Task: estimate the PET-OMAD-S (machine-learned potential) result for Y6Zn4InGa in C2/m.
Answer: B0 61 GPa

Task: estimate the r2SCAN+D3(BJ) result for Al2NP in Pmc21 (pressure: 8 GPa).
Answer: theoretical bandgap energy 1.03 eV